Formula & Symmetry & Method & Energy of formation [eV/atom] \\
\hline
monoclinic Br5 Mn4 P1 & C2/m & r²SCAN+U+rVV10 & -1.00 \\
monoclinic sodium chromium manganese phosphide Na$_2$CrMn$_3$P$_3$ & C2/c & DFT (r2SCAN) & -0.60 \\